Simulation summary

Ni(iPr-amd)2 adsorbed on Ni/Si-terminated NiSi(111) precovered with 0.6 iPr-amd per nm², 1.54 nm² cell, iPr-amd: N,N'-diisopropylacetamidinate by optB88-vdW//rev-vdW-DF2 (remark: the same calculation in rev-vdW-DF2 missed its lab check on clean surfaces; the surface itself rearranges) → energy of adsorption (negative = exothermic) -2.84 eV
gas-phase ligand exchange Rh(hfac)(CO)2 + Si2H6 → RhH(CO)2 + CF3C(O)CHC(CF3)OSiH2SiH3, hfac: hexafluoroacetylacetonate by transition-state theory with Eckart tunneling on PW6B95-D3(BJ)//ωB97X-D3(BJ) (remark: not checked against measurements) → log₁₀ of the rate coefficient in cm³ molecule⁻¹ s⁻¹ at 100 °C in the high-pressure limit -29.9, log₁₀ of the rate coefficient in cm³ molecule⁻¹ s⁻¹ at 200 °C in the high-pressure limit -26.7, log₁₀ of the rate coefficient in cm³ molecule⁻¹ s⁻¹ at 300 °C in the high-pressure limit -24.6, log₁₀ of the rate coefficient in cm³ molecule⁻¹ s⁻¹ at 400 °C in the high-pressure limit -23.1
alpha-Al2O3 (R-3c), La on Al's site next to Zn on Al's site, charge 0, spin 1/2, about C1 symmetry, nucleus: Al with 6 O at 1.80 to 1.98 Å, 1.97 Å from the atom with the most spin by DD-PBE0 on HSE06 geometries (remark: the isotropic part lacks core polarization) → a_iso(²⁷Al) -15.4 MHz, axial part b of the aluminum-27 hyperfine interaction (A∥ = A_iso + 2b) 0.60 MHz
SiH₂I₂* → SiH₂I* + I* step on NbSi₂(101̄2) with Si termination and 5.2 I per nm² preadsorbed, A = 1.53 nm² by harmonic transition-state theory on optB88-vdW//rev-vdW-DF2 (remark: the same calculation in rev-vdW-DF2 missed its lab check on clean surfaces' barriers; the surface itself rearranges; a lower path, on which other bonds change too, may exist) → log10(kf/s⁻¹) at 200 °C -0.4, log10(kf/s⁻¹) at 300 °C 1.8, log10(kf/s⁻¹) at 400 °C 3.3
O₂ as a molecular interstitial in an amorphous oxide with cation composition Ga:Zn = 5:1, at the edge of a void, where it stays an S = 1 O₂ molecule at net charge 0, neither O attached to a metal atom by HSE06 (relaxed in HSE06) (remark: a learned potential made the glass; not checked against measurements, and a related check on crystals missed; one site in one model) → (2-/0) defect level below the bottom of the conduction band 1.06 eV, (-/0) defect level below the bottom of the conduction band 1.23 eV, (2-/-) defect level below the bottom of the conduction band 0.88 eV
bare β-Ga2O3(010), reaction GaCl3* + TMEDA(g) → GaCl3(TMEDA)* (TMEDA = tetramethylethylenediamine) at a top Ga atom (originally bonded to 3 O), 1.37 nm² cell by r²SCAN+rVV10 (remark: not checked against measurements; a state may be metastable; the surface is metastable, as it has a lower form) → energy of reaction for ligand uptake -1.64 eV
AlN, complex formed by a native nitrogen interstitial and an yttrium atom occupying an aluminum lattice site, charge +1, spin 1, about C1 symmetry, nucleus: N with 1 N at 1.25 Å, 2 Al at 1.88 to 1.95 Å and 1 Y at 2.39 Å, part of the defect, 1.25 Å from the atom with the most spin by PBEsol on HSE06 geometries → isotropic ¹⁴N hfcc 3.78 MHz, ¹⁴N dipolar HFCC A_dip (A∥ = A_iso + 2A_dip) -8.61 MHz, ¹⁴N nuclear quadrupole coupling constant 1.03 MHz, N↑ − N↓ in the atom's Voronoi cell 0.643 electrons
an O vacancy near the interface of HfSiO4 on Si(001), 5.6 Å into the amorphous HfSiO4 from interface 1, the upper (001) face of Si against HfSiO4, at a site bonded to 1 Hf + 1 Si by HSE (remark: one site in one model; not converged with the cell's size; a lower structure may be missing; this method missed its lab check) → spacing of the (q/q−1) and (q+1/q) charge transition levels, U_eff = ε(q/q−1) − ε(q+1/q), at q = +1 -0.32 eV
the reaction NiCp(NO)* → Ni(NO)* + (Cp)* on Ni-terminated δ-Ni2Si(100) (axes b < a < c) precovered with 13.4 Si per nm², 1.05 nm² cell by RPBE//rev-vdW-DF2 (remark: the barrier may be too high, as the path starts above the reactants' lowest state; the surface itself rearranges; the clean surface was searched harder than the layer; DFT didn't follow the whole path; it binds differently on the clean surface) → transition-state energy relative to that on the clean surface, both referenced to the gas phase 0.42 eV
perovskite SrZrO₃ with 2 substitutional Nb_Zr and 1 V_Sr in 8 formula units, most favorable arrangement found, P1 symmetry, no external stress by r²SCAN+rVV10 (remark: not checked against measurements) → calculated electronic band gap 3.56 eV
GaN, complex formed by a beryllium interstitial and a beryllium atom occupying a gallium lattice site, charge state +1, Cs symmetry by RPBE at r²SCAN's lattice → smallest bond length r(Be–N) at the defect centre 1.589 Å, 2nd shortest Be–N bond length at the defect 1.685 Å
Al(C₂H₅)Br* → AlBr* + C₂H₅* on aluminum-terminated D0₂₃-phase ZrAl₃(110) by rev-vdW-DF2 (remark: this method missed its lab check) → forward activation barrier from the adsorbed reactant 0.42 eV
La on Si's site near the interface of SiO2 on the polar faces of 4H-SiC, 0.9 Å into the 4H-SiC from interface 2, the C face, (000-1), of 4H-SiC against SiO2, at a site bonded to 4 C by TASK (remark: one site in one model; includes a wider rearrangement of the stack) → spacing of the (q/q−1) and (q+1/q) charge transition levels, U_eff = ε(q/q−1) − ε(q+1/q), at q = 0 0.97 eV
ordered Hf₀.₅Zr₀.₅O₂ (Pc), complex formed by an yttrium atom occupying a zirconium lattice site and a magnesium atom occupying a hafnium lattice site, polar orthorhombic phase, Hf and Zr in alternate (001) planes, charge -1, atom: Mg with 6 O at 1.99 to 2.22 Å, part of the defect by HSE06 ΔSCF on r²SCAN geometries (remark: such values missed their lab check, which had only other elements; the frozen core may make Mg's shifts 10 to 20% too large) → Mg 2p BE shift referenced to the magnesium-on-hafnium defect with charge -2 0.18 eV
bare Cu(100) surface, reaction N2H4 → NH2* + NH2* (dissociative adsorption), surface supercell of 1.01 nm² by transition-state theory on RPBE//r²SCAN+rVV10 (remark: r2SCAN+rVV10 missed its lab check on barriers) → log₁₀ of the rate of crossing the barrier from the gas, per free site, in s⁻¹, at p = 1 Torr and T = 200 °C -3.1, log₁₀ of the rate of crossing the barrier from the gas, per free site, in s⁻¹, at p = 1 Torr and T = 300 °C -2.1, log₁₀ of the rate of crossing the barrier from the gas, per free site, in s⁻¹, at p = 1 Torr and T = 400 °C -1.4, log10 of the rate constant in s⁻¹ from the adsorbed state at 100 °C 5.1, log10 of the rate constant in s⁻¹ from the adsorbed state at 200 °C 7.0
pristine Ru(0001), surface Ru atom (bonded to 9 Ru, and to N of the adsorbate; 0.1 Å above the adsorbate-free surface's top heavy atom) beside intact adsorbed (3-aminopropyl)triethoxysilane, adsorption density 0.63 nm⁻² by r²SCAN ΔSCF on r²SCAN+rVV10 geometries (remark: its lab check passed, but had no case like this) → BE(Ru 3d5/2) relative to the Fermi edge with single-line experimental calibration 279.80 eV, Ru 3d5/2 binding energy shift relative to the substrate peak -0.19 eV, Ru 3d5/2 initial-state shift vs. the substrate line -0.15 eV, final-state contribution to the Ru 3d5/2 core-level shift relative to the substrate peak -0.04 eV